Computed values

When Be2SiO4 (phenacite, R-3) is measured, the linear thermal expansion coefficient is 6.36 10⁻⁶/K (298 to 1273 K) and the Grüneisen parameter is 1.02 (high-temperature limit, thermal expansion). With r2SCAN, quasi-harmonic to first order, we obtain for Be2SiO4 in I-4 a mean linear thermal expansion coefficient at 300 K from r2SCAN of 4.1 ppm/°C, a linear thermal expansivity α averaged from 300 K to 1000 K using the r2SCAN meta-GGA of 6.8 ppm/°C, a Grüneisen γ (300 K, r²SCAN) of 0.73 and a constant-volume thermal pressure coefficient at 300 K from the r2SCAN functional of 1.90 MPa/K. With isotropic Eliashberg theory in r2SCAN, we obtain for Sc$_3$CoC$_4$ in Immm (spin-orbit: if heavy) a T$_c$ (iso. Eliashberg, r2SCAN, incl. any SOC correction) of 0.5 K. Calculations on K$_2$Hf$_3$O$_6$(O$_2$) in P2$_1$/m with hybrid DFT (HSE06) (remark: without LO-TO splitting) yield a maximum zone-center phonon frequency (no LO-TO splitting) of 973 cm-1. Calculations on ordered Sn$_{0.5}$Ge$_{0.5}$Se in R3m (temperature: 300, bands: hse06, carriers: holes, doping: 19) with r2SCAN's bands fitted to HSE06's (with spin-orbit coupling) yield a bandgap of the input band structure (HSE06 with SOC) of 0.45 eV.